First-principles data

When MnLi2SiO4 (Pc, No. 7) (at 600 K) is calculated with r2SCAN+U, the frequency ω at which the normalized cumulative κL of 100 nm grains reaches 50% is 76 1/cm and the frequency ω at which the normalized cumulative κL of 100 nm grains reaches 90% is 197 1/cm.